Calculated properties

Formula & Symmetry & Functional & Energy of mixing from K2Na2OI2 and K2Na2OCl2 in the I4/mmm structure [meV/atom] \\
\hline
K$_{2}$Na$_{2}$OICl & I4mm, no. 107 & r²SCAN & 12.47 \\